Compound, System, Theory, Remark, Result
one argon atom introduced into the amorphous TiSi structure, "in one cell, at the most stable site, with nearby atoms Ti 2.63, Ti 3.04, Ti 3.14, Ti 3.18, Ti 3.26 Å away", r2SCAN, "a most stable site has a host atom moved to another place, and a lower one may have been missed; a learned potential made the glass", partial charge on argon from Bader analysis -0.16 e; partial atomic volume Ω_Ar (rough estimate) 26.7 Å³; max. host atom displacement (Si moves most) 2.47 angstrom
amorphous phase of GeSe, "one Ar atom, at one cell's bottleneck, centred 2.47 Å from the nearest atom of the undisturbed glass, closest contact Ar to Se 3.08 Å, at the transition state", r2SCAN+rVV10, a learned potential made the glass; bonds of the glass change; what the saddle joins is unconfirmed; the barrier is only a lower bound for its path; a lower path may be missing, Bader effective charge of argon -0.06 e; maximum displacement d_max of any glass atom 2.25 angstrom; glass-network distortion energy ΔE_dist 1.34 eV; deformation energy E_def remaining after guest removal 0.63 eV
amorphous SiCN:H with a hydrogen content of 21 at.% (simulation cell Si46N32C26H28), "one Ar atom, at one cell's bottleneck, in a ring of 10 Si, 6 C and 4 N atoms, centred 1.69 Å from the nearest atom of the undisturbed glass, closest contact Ar to H 2.24 Å, at the transition state", r2SCAN+rVV10, the glass is a bond-switching model, Bader effective charge of argon -0.02 e; maximum displacement d_max of any glass atom 0.75 angstrom; glass-network distortion energy ΔE_dist 0.48 eV
amorphous phase of ZrSiO4, "one Ar atom, at one cell's lowest site, centred 2.42 Å from the nearest atom of the undisturbed glass, closest contact Ar to O 2.65 Å, at rest", r2SCAN+rVV10, a learned potential made the glass, Bader effective charge of argon -0.02 e; maximum displacement d_max of any glass atom 0.23 angstrom; glass-network distortion energy ΔE_dist 0.17 eV